Relaxed structures from a DFT study of the gas-phase ligand exchange InH2(CH3) + BH3 → InH3 + BH2CH3

They can include metastable forms and fragments. Learned potentials proposed many of the starting structures.

The products' complex (1 B, 1 C, 8 H and 1 In atoms, singlet), relaxed in ωB97X-D3(BJ):
11
pbc="F F F"
In 0.926 1.136 -1.285
C -0.763 -1.242 0.611
H -1.836 -1.204 0.86
H -0.675 -1.726 -0.376
H -0.291 -1.913 1.346
H 1.158 0.141 0.373
H 0.84 0.048 -2.591
B -0.111 0.217 0.668
H -0.136 0.86 1.687
H -0.691 0.99 -0.209
H 1.58 2.694 -1.085

The reactants' complex (1 B, 1 C, 8 H and 1 In atoms, singlet), relaxed in ωB97X-D3(BJ):
11
pbc="F F F"
In -0.384 0.403 -0.801
C 1.738 0.42 -0.777
H 2.113 1.454 -0.752
H 2.142 -0.067 -1.677
H 2.1 -0.113 0.113
H -1.611 0.932 -1.859
H -1.037 -1.245 0.085
B -1.226 -0.628 1.194
H -1.052 0.635 1.051
H -2.39 -0.773 1.456
H -0.393 -1.018 1.968
